Calculated properties

[r2SCAN] cubic cesium aluminate in Fd-3m: calculated energy gap = 5.36 eV